Computed values

| Crystal | Space group | System | Theory | Result |
|---|---|---|---|---|
| Sr8RuPt3 | Pm-3m | - | MACE-MPA-0 (machine-learned potential) | min. optical phonon freq. at Γ (imag. as negative) 16.46 1/cm |
| calcium telluride (CaTe) | P63/mmc, no. 194 | 1.5 GPa, wurtzite starting geometry | DFT-PBEsol | min. optical phonon freq. at Γ (imag. as negative) 54.55 1/cm; mean clamped-ion dielectric constant 5.249; direction-averaged n(0) 2.291; optical birefringence (extraordinary minus ordinary) 0.288 |